Computed values

HSE06 predicts that a N–N defect pair (N_i–N_C) in 4H-silicon carbide (4H polytype, charge +1, spin 1/2, on the quasi-cubic site of C, about Cs symmetry) has a net unpaired spin on all carbon atoms combined of 0.80 electrons, a net unpaired spin on all nitrogen atoms combined of 0.08 electrons and a net unpaired spin on all silicon atoms combined of 0.12 electrons.